Calculated properties

Formula	Symmetry	System	Method	Remark	Effective energy of formation of the defect at 300 °C, stoichiometric crystal [eV]	Eb (Mo on Al's site and Al interstitial, positive if bound) [eV]
monoclinic Mo₃Al₈	C2/m	interstitial Mo, beta = 101°	PBEsol	not checked against measurements; its lowest form is Mo on Al's site plus Al interstitial	5.31	0.14